Calculated properties

Dy₂InTe (space group #63), point defect V_In⁰, In-rich
functional: r²SCAN+rVV10
defect formation energy: 2.7 eV

Ca₂InPN₄ (space group #31), point defect V_N⁰, N-rich
functional: DFT-r2SCAN
defect formation energy: 1.7 eV

CdInSbTe (space group Pmm2), neutral Cd vacancy, Cd-rich
functional: r²SCAN+rVV10
defect formation energy: 1.7 eV

BaCd₂V₂O₈ (space group #147), point defect v_O⁰, O-rich
functional: r²SCAN+U
defect formation energy: 3.9 eV

MgHgCd2S4 (space group I-42m), neutral S vacancy, S-rich
functional: DFT-HSE06
defect formation energy: 2.6 eV

Fe₃GaAl₂ (space group #47), point defect V_Fe⁰, Fe-rich
functional: DFT-r2SCAN
defect formation energy: 0.7 eV

NaLaNi (space group #164), point defect V_Ni⁰, Ni-rich
functional: DFT-r2SCAN
defect formation energy: 0.4 eV

LaPd₂Ga (space group #33), point defect V_Ga⁰, Ga-rich
functional: DFT-r2SCAN
defect formation energy: 2.1 eV

Li₂HfWO₆ (space group #7), point defect V_O⁰, O-rich
functional: DFT-r2SCAN
defect formation energy: 4.0 eV

TlGe₃SbTe₅ (space group #8), point defect V_Te⁰, Te-rich
functional: r²SCAN+rVV10
defect formation energy: 1.3 eV

LaZr₂N₂ (space group #71), point defect V_N⁰, N-rich
functional: DFT-r2SCAN
defect formation energy: 4.4 eV

Ge₃Te₄ (space group #166), point defect V_Te⁰, Te-rich
functional: r²SCAN+rVV10
defect formation energy: 0.8 eV